Calculated properties

At the AM05 level, SrMgIn2Zn2 in P-3m1 shows a density of electronic states g(E) within roughly 0.2 eV on either side of the Fermi level of 0.399 states/eV per atom.
According to DFT (PBEsol), LiInO2 in P3m1 has an elastic stiffness constant C33 of 165.7 GPa, an elastic stiffness constant C44 of 19.41 GPa, a Poisson's ratio (Voigt–Reuss–Hill average) of 0.331, a speed of sound (longitudinal, polycrystalline) of 5.415 km s⁻¹, a shear sound speed (polycrystalline) of 2.723 km s⁻¹ and a Θ_D (elastic) of 399.4 K.
According to optPBE-vdW, MoAs2 in C2/m (at 20 GPa) has a density of electronic states g(E) within roughly 0.2 eV on either side of the Fermi level of 0.308 states/eV per atom.
At the HSE12s level, tetragonal barium lanthanum iridium germanide BaLaIr2Ge2 in P4mm (remark: doubtful: it relaxed to a cell whose proportions differ from the given one's by over 8%) shows a density of electronic states g(E) within roughly 0.2 eV on either side of the Fermi level of 0.518 states/eV per atom.
At the r2SCAN meta-GGA level, orthorhombic strontium platinum oxide Sr2PtO4 in Cmmm shows a mean high-frequency relative permittivity of 4.047 and a zero-frequency electronic refractive index (directional average) of 2.012.
At the r²SCAN+rVV10 level, rhombohedral Zr2IrCo3 intermetallic in R-3m shows a density of electronic states g(E) within roughly 0.2 eV on either side of the Fermi level of 1.121 states/eV per atom.
According to DFT (PBEsol), rhombohedral Sr2AsBr in R-3m (+3.6% isotropic strain within the (0001) plane) has a volume of 33.1 Å³/atom.
According to PET-MAD-S 1.6 (machine-learned potential), orthorhombic Ba2Zn4Al2SiGe in Amm2 (uniaxial [001] strain of -2.25%, laterally clamped) has a frequency of the lowest Γ-point optical mode (negative values denote imaginary frequencies) of 39.15 1/cm.